First-principles data

low-density a-InGaZnO₄ (ρ = 5.53 g/cm³), In atom (neighbours O at 2.04, 2.15, 2.17, 2.21 and 2.26 Å; nearest metal In at 3.07 Å; 4.82 Å from the defect) at an O vacancy (charge +1; the missing O was bonded to 1 In and 2 Ga; nearest metals Ga at 1.7 Å, In at 1.8 Å, Ga at 2.5 Å, Zn at 3.4 Å and In at 3.4 Å) by r2SCAN (remark: not checked against measurements; a learned potential made the glass; this method's Ga and In couplings were 30 to 70% too small in two measured radicals; the isotropic part lacks core polarization; this form is never the stable one in HSE06) => ¹¹⁵In isotropic hyperfine coupling constant 139 MHz, smallest-magnitude principal value of the ¹¹⁵In hyperfine tensor 135 MHz, middle eigenvalue of the In-115 hyperfine matrix (ordered by magnitude) 135 MHz, ¹¹⁵In hyperfine coupling tensor principal component (largest in magnitude) 147 MHz